DFT results

| Crystal | Case | Method | Remark | Isotropic component of the ⁹¹Zr hyperfine tensor [MHz] |
|---|---|---|---|---|
| m-ZrO$_2$ | Cl on the O site neighboring an interstitial F atom, charge -1, spin 1/2, on the O site with 3 Zr at a mean 2.09 Å, about C1 symmetry, nucleus: Zr with 7 O at 2.05 to 2.28 Å, 5.63 Å from the atom with the most spin | PBEsol on HSE06 geometries | hardly checked against measurements for such a metal; much of the isotropic part may be the PAW potential's error; the isotropic part is numerically unsure by about 3 MHz; the orbital term is left out, and may be large; the isotropic part lacks core polarization | -6.09 |